- orthorhombic Sr2SeCl2 (Ibam): PBE+D3(BJ) mean atomic volume 34.4 Å³ per atom
- rhombohedral Li2Co3TaO8 (R-3m), +2% [0001] uniaxial strain, lateral dimensions fixed: GGA-PBE calculated E_gap 0.81 eV
- PbZnTe2 (P-6m2): rev-vdW-DF2 lattice parameter a 4.349 angstrom, calculated density 5.720 g/cc, mean nearest-neighbour distance 2.784 angstrom
- rhombohedral RhCo (R-3m): GGA-PBEsol net magnetization 0.00 Bohr magnetons per atom